Simulation summary

Formula & Symmetry & System & Functional & Result \\
\hline
CdCu$_{2}$Cl$_{4}$ & #121 & temperature: 900, bands: hse06, carriers: electrons, doping: 19 & AMSET without the carriers' screening of phonons (r2SCAN's bands fitted to HSE06's, with spin-orbit coupling) & AMSET thermopower at n = 10¹⁹ cm⁻³ and T = 900 K -327 μV K⁻¹; maximum n-type power factor at 900 K (AMSET) 2.4 μW/(cm K²); peak n-type thermoelectric power factor S²σ at 900 K along the most favorable axis, from AMSET 2.5 μW/(cm K²); AMSET n-type PF_best/PF_worst at 900 K and the optimal doping for the best axis 1.1; maximum figure of merit zT under electron doping at 900 K using an assumed lattice thermal conductivity 0.18 \\
chalcopyrite SnBeAs$_{2}$ & #122 & - & AMSET without the carriers' screening of phonons (r2SCAN's bands fitted to HSE06's, with spin-orbit coupling) & AMSET thermopower at n = 10¹⁹ cm⁻³ and T = 900 K -438 μV K⁻¹; 1/τ$_{POP}$ (electrons, pure crystal, 900 K) 48.1 per ps; relative contribution of polar optical phonons to electron scattering in the pure crystal at 900 K 87 % \\
CuAu-I ordered GaInAs$_{2}$ & - & - & AMSET without the carriers' screening of phonons (r2SCAN's bands fitted to HSE06's, with spin-orbit coupling) & AMSET thermopower at n = 10¹⁹ cm⁻³ and T = 900 K -111 μV K⁻¹; 1/τ$_{POP}$ (electrons, pure crystal, 900 K) 19.8 per ps; relative contribution of polar optical phonons to electron scattering in the pure crystal at 900 K 90 %; electrical conductivity σ calculated with AMSET for 10¹⁹ cm⁻³ electron doping at 900 K 913 S/cm \\
AlIn$_{3}$P$_{4}$ & #215 & - & AMSET without the carriers' screening of phonons (r2SCAN's bands fitted to HSE06's, with spin-orbit coupling) & AMSET thermopower at n = 10¹⁹ cm⁻³ and T = 900 K -222 μV K⁻¹; 1/τ$_{POP}$ (electrons, pure crystal, 900 K) 49.9 per ps; relative contribution of polar optical phonons to electron scattering in the pure crystal at 900 K 96 %; electrical conductivity σ calculated with AMSET for 10¹⁹ cm⁻³ electron doping at 900 K 192 S/cm \\
Zn4SeS3 & I-42m & temperature: 900, bands: hse06, carriers: electrons, doping: 19 & AMSET without the carriers' screening of phonons (r2SCAN's bands fitted to HSE06's, with spin-orbit coupling) & AMSET thermopower at n = 10¹⁹ cm⁻³ and T = 900 K -230 μV K⁻¹; maximum n-type power factor at 900 K (AMSET) 4.5 μW/(cm K²); peak n-type thermoelectric power factor S²σ at 900 K along the most favorable axis, from AMSET 4.5 μW/(cm K²); AMSET n-type PF_best/PF_worst at 900 K and the optimal doping for the best axis 1.0; maximum figure of merit zT under electron doping at 900 K using an assumed lattice thermal conductivity 0.32 \\
Ga$_{4}$In$_{2}$O$_{9}$ & #12 & temperature: 900, bands: hse06, carriers: electrons, doping: 19 & AMSET without the carriers' screening of phonons (r2SCAN's bands fitted to HSE06's, with spin-orbit coupling) & AMSET thermopower at n = 10¹⁹ cm⁻³ and T = 900 K -254 μV K⁻¹; maximum n-type power factor at 900 K (AMSET) 2.6 μW/(cm K²); peak n-type thermoelectric power factor S²σ at 900 K along the most favorable axis, from AMSET 2.7 μW/(cm K²); AMSET n-type PF_best/PF_worst at 900 K and the optimal doping for the best axis 1.1; maximum figure of merit zT under electron doping at 900 K using an assumed lattice thermal conductivity 0.19 \\
Be4Te3Se & I-42m & temperature: 900, bands: hse06, carriers: electrons, doping: 19 & AMSET without the carriers' screening of phonons (r2SCAN's bands fitted to HSE06's, with spin-orbit coupling) & AMSET thermopower at n = 10¹⁹ cm⁻³ and T = 900 K -413 μV K⁻¹; maximum n-type power factor at 900 K (AMSET) 32.4 μW/(cm K²); peak n-type thermoelectric power factor S²σ at 900 K along the most favorable axis, from AMSET 33.1 μW/(cm K²); AMSET n-type PF_best/PF_worst at 900 K and the optimal doping for the best axis 1.1; maximum figure of merit zT under electron doping at 900 K using an assumed lattice thermal conductivity 1.42 \\
SnBe$_{2}$GeAs$_{4}$ & #82 & temperature: 900, carriers: electrons, doping: 19 & AMSET, without screening, in r2SCAN with spin-orbit coupling & AMSET thermopower at n = 10¹⁹ cm⁻³ and T = 900 K -437 μV K⁻¹ \\
SnLi$_{2}$Se$_{3}$ & #9 & - & AMSET without the carriers' screening of phonons (r2SCAN's bands fitted to HSE06's, with spin-orbit coupling) & AMSET thermopower at n = 10¹⁹ cm⁻³ and T = 900 K -332 μV K⁻¹; 1/τ$_{POP}$ (electrons, pure crystal, 900 K) 302.2 per ps; relative contribution of polar optical phonons to electron scattering in the pure crystal at 900 K 86 % \\
Li2HgSiSe4 & I-42m & - & AMSET without the carriers' screening of phonons (r2SCAN's bands fitted to HSE06's, with spin-orbit coupling) & AMSET thermopower at n = 10¹⁹ cm⁻³ and T = 900 K -264 μV K⁻¹; 1/τ$_{POP}$ (electrons, pure crystal, 900 K) 266.3 per ps; relative contribution of polar optical phonons to electron scattering in the pure crystal at 900 K 95 % \\
ZnCu$_{2}$GeTeS$_{3}$ & #8 & - & AMSET without the carriers' screening of phonons (r2SCAN's bands fitted to HSE06's, with spin-orbit coupling) & AMSET thermopower at n = 10¹⁹ cm⁻³ and T = 900 K -340 μV K⁻¹; 1/τ$_{POP}$ (electrons, pure crystal, 900 K) 69.5 per ps; relative contribution of polar optical phonons to electron scattering in the pure crystal at 900 K 84 % \\
Zn$_{2}$MgSe$_{3}$ & #36 & temperature: 900, bands: hse06, carriers: electrons, doping: 19 & AMSET without the carriers' screening of phonons (r2SCAN's bands fitted to HSE06's, with spin-orbit coupling) & AMSET thermopower at n = 10¹⁹ cm⁻³ and T = 900 K -219 μV K⁻¹; maximum n-type power factor at 900 K (AMSET) 4.5 μW/(cm K²); peak n-type thermoelectric power factor S²σ at 900 K along the most favorable axis, from AMSET 4.8 μW/(cm K²); AMSET n-type PF_best/PF_worst at 900 K and the optimal doping for the best axis 1.1; maximum figure of merit zT under electron doping at 900 K using an assumed lattice thermal conductivity 0.32 \\
SnCaI$_{4}$ & #12 & - & AMSET without the carriers' screening of phonons (r2SCAN's bands fitted to HSE06's, with spin-orbit coupling) & AMSET thermopower at n = 10¹⁹ cm⁻³ and T = 900 K -425 μV K⁻¹; 1/τ$_{POP}$ (electrons, pure crystal, 900 K) 798.7 per ps; relative contribution of polar optical phonons to electron scattering in the pure crystal at 900 K 89 %; electrical conductivity σ calculated with AMSET for 10¹⁹ cm⁻³ electron doping at 900 K 4 S/cm \\
SnZn$_{2}$SiAs$_{4}$ & #82 & - & AMSET without the carriers' screening of phonons (r2SCAN's bands fitted to HSE06's, with spin-orbit coupling) & AMSET thermopower at n = 10¹⁹ cm⁻³ and T = 900 K -303 μV K⁻¹; 1/τ$_{POP}$ (electrons, pure crystal, 900 K) 29.8 per ps; relative contribution of polar optical phonons to electron scattering in the pure crystal at 900 K 81 %; electrical conductivity σ calculated with AMSET for 10¹⁹ cm⁻³ electron doping at 900 K 246 S/cm \\
Be$_{4}$CdTe$_{5}$ & #82 & temperature: 900, bands: hse06, carriers: electrons, doping: 19 & AMSET without the carriers' screening of phonons (r2SCAN's bands fitted to HSE06's, with spin-orbit coupling) & AMSET thermopower at n = 10¹⁹ cm⁻³ and T = 900 K -463 μV K⁻¹; maximum n-type power factor at 900 K (AMSET) 28.0 μW/(cm K²); peak n-type thermoelectric power factor S²σ at 900 K along the most favorable axis, from AMSET 33.5 μW/(cm K²); AMSET n-type PF_best/PF_worst at 900 K and the optimal doping for the best axis 1.3; maximum figure of merit zT under electron doping at 900 K using an assumed lattice thermal conductivity 1.37 \\
SbAsTe$_{3}$ & #12 & temperature: 900, carriers: electrons, doping: 19 & AMSET, without screening, in r2SCAN with spin-orbit coupling & AMSET thermopower at n = 10¹⁹ cm⁻³ and T = 900 K -123 μV K⁻¹ \\